Computed values

Formula	Space group	System	Method	Remark	E_bind ((F_O-Mg_Hf)⁺ formed from F_O⁺ + Mg_Hf⁰, positive means attraction) [eV]
o-HfO₂	No. 29	O-site F next to Hf-site Mg (F_O–Mg_Hf)	PBE0	the host may rearrange around F_O–Mg_Hf(+1); the host may rearrange around Mg_Hf(0)	0.68